Calculated properties

1. monoclinic NaTiBr4 [P2/m]: r²SCAN+U+rVV10 m_h* (∥ b) 1.6 m0
2. Cs3LaPm2Te6 [C2/m]: r²SCAN+rVV10 hole mass along the a-axis 0.47 m0, m_h* (∥ b) 0.47 m0, hole effective mass m_h* normal to the (001) plane 2.7 m0
3. tetragonal Cs2K2TeO5 [P42/mnm]: DFT-r2SCAN m_h* (∥ c) 23 m0
4. orthorhombic LaPrNd2O4Se3 [Amm2]: DFT-r2SCAN hole mass along the a-axis 0.24 m0, m_h* (∥ b) 0.95 m0, m_h* (∥ c) 6.1 m0
5. monoclinic Na2VO2(PO4) [P21/c]: DFT-r2SCAN m_h* (10° from c) 4.7 m0, m_h at 10° to the (100) plane normal 9.4 m0, m_h* (∥ b) 16 m0
6. tetragonal MgFeCrO4 [P4122]: r²SCAN+U m_h* (ab plane) 2.4 m0, m_h* (∥ c) 12 m0
7. monoclinic Si [P21/m]: DFT-r2SCAN m_h* (∥ b) 0.34 m0, hole mass along the a-axis 0.55 m0, hole effective mass m_h* normal to the (001) plane 3.2 m0; vs experiment: Si (phase not stated): hole mass = 0.16 m_e (lowest hole mass)
8. orthorhombic CaYCuS3 [Pnma]: DFT-r2SCAN m_h* (∥ b) 0.66 m0, hole mass along the a-axis 1.8 m0, m_h* (∥ c) 4.6 m0
9. monoclinic K2PuO3 [C2/m]: DFT-r2SCAN m_h* (∥ b) 1.6 m0, m* of holes at 8° from the a-axis 11 m0
10. orthorhombic CaSn2O2(PO4)2 [Fddd]: DFT-r2SCAN m_h* (∥ c) 3.9 m0, hole mass along the a-axis 5.4 m0, m_h* (∥ b) 11 m0
11. triclinic C16H22CdN4O8 [P-1]: r²SCAN+rVV10 hole effective mass at 11° from the normal to the ac plane 1.8 m0, m* of holes at 2° from the a-axis 2.4 m0
12. monoclinic LaAg3P2S8 [C2/c]: DFT-r2SCAN m_h at 11° to the (100) plane normal 3.9 m0, m_h* (11° from c) 4.6 m0, m_h* (∥ b) 14 m0
13. orthorhombic CaAl2Si2O7(OH)2·H2O [Pna21]: DFT-r2SCAN m_h* (∥ c) 1.7 m0, m_h* (∥ b) 3.1 m0
14. tetragonal BiAl2Te4 [I4/m]: r²SCAN+rVV10 m_h* (ab plane) 0.64 m0, m_h* (∥ c) 1.6 m0
15. triclinic Sr2ZrVO6 [P-1]: r²SCAN+U hole effective mass at 2° from the c* axis 4.8 m0, hole mass m_h at 2 degrees from [1−10] 7.8 m0
16. KZn(CO3)F [P-6c2]: DFT-r2SCAN m_h* (ab plane) 13 m0, m_h* (∥ c) 1.1 m0
17. orthorhombic RbTl4Br2Cl3 [Immm]: r²SCAN+rVV10 m_h* (∥ b) 0.41 m0, hole mass along the a-axis 0.79 m0, m_h* (∥ c) 4.0 m0
18. orthorhombic Ca3SiO [Imma]: DFT-r2SCAN m_h* (∥ b) 0.14 m0, m_h* (∥ c) 0.18 m0, hole mass along the a-axis 0.18 m0
19. MgZn2BeO4 [I-42m]: DFT-r2SCAN m_h* (ab plane) 2.1 m0, m_h* (∥ c) 2.2 m0
20. rhombohedral CsPaF6 [R-3]: DFT-r2SCAN m_h* (ab plane) 4.2 m0, m_h* (∥ c) 8.8 m0
21. orthorhombic CoFeO(PO4) [Pnma]: r²SCAN+U m_h* (∥ b) 4.1 m0, hole mass along the a-axis 12 m0, m_h* (∥ c) 16 m0
22. RbInAs [C2/m]: r²SCAN+rVV10 m* of holes at 10° from the a-axis 0.43 m0, m_h* (∥ b) 2.0 m0, hole effective mass at 10° from the c* axis 2.7 m0
23. TlMnBr2F [P4/mmm]: r²SCAN+U+rVV10 m_h* (ab plane) 0.52 m0, m_h* (∥ c) 0.46 m0
24. monoclinic C10H15N3O2 [P2/c]: r²SCAN+rVV10 m_h* (13° from c) 1.2 m0, m_h at 13° to the (100) plane normal 3.9 m0
25. monoclinic AgVO(AsO4) [C2/c]: r²SCAN+U m_h* (9° from c) 3.7 m0, m_h at 9° to the (100) plane normal 5.4 m0, m_h* (∥ b) 6.2 m0
26. Sr3SeS2 [P-3m1]: r²SCAN+rVV10 m_h* (ab plane) 0.86 m0, m_h* (∥ c) 1.3 m0
27. rhombohedral Y3RhO6 [R-3]: DFT-r2SCAN m_h* (ab plane) 5.6 m0, m_h* (∥ c) 8.7 m0
28. monoclinic C6H10Cl4N2Pt [P21/c]: r²SCAN+rVV10 m* of holes at 3° from the a-axis 2.9 m0, hole effective mass at 3° from the c* axis 4.5 m0, m_h* (∥ b) 6.6 m0
29. monoclinic C9H13N3O5 [P21]: r²SCAN+rVV10 hole mass along the a-axis 8.9 m0, m_h* (∥ b) 18 m0
30. monoclinic C6H8Cl2O4Pb2 [P21/c]: r²SCAN+rVV10 m_h* (2° from c) 0.68 m0, m_h* (∥ b) 4.0 m0, m_h at 2° to the (100) plane normal 9.6 m0
31. Hf2Pt2AlBi [I-42d]: DFT-r2SCAN m_h* (ab plane) 0.97 m0, m_h* (∥ c) 0.98 m0
32. La7PdCl12 [P-1]: r²SCAN+rVV10 hole mass m_h at 20 degrees from [1−11] 2.0 m0, hole mass m_h at 9 degrees from [011] 2.1 m0, hole mass m_h at 15 degrees from [110] 2.8 m0